r2SCAN+rVV10 gives SiO2(101)-supported Rh_2 (α-cristobalite phase, 2.4 –OSiMe3 and 2.4 –OH per nm² of surface) (unreacted adsorbed state) (remark: this method missed its lab check; may include a change of the surface itself; an atom lies within the surface; the two forms lie at unlike depths, so it's no preference of shape; rests on an intact structure that is metastable against reacting with the surface) a total energy difference, heaped or upright configuration minus flat-lying configuration of 0.99 eV. rev-vdW-DF2 predicts that a cluster of 4 Bi atoms on adsorbate-free Si(100) in the p(2×2) buckled-dimer reconstruction (unreacted adsorbed state) (remark: the same calculation in r2SCAN+rVV10 missed its lab check) has a total energy difference, heaped or upright configuration minus flat-lying configuration of 0.54 eV. r2SCAN+rVV10 predicts that Bi_3/GaAs(110) (clean surface) (unreacted adsorbed state) (remark: this method missed its lab check) has a total energy difference, heaped or upright configuration minus flat-lying configuration of 0.75 eV.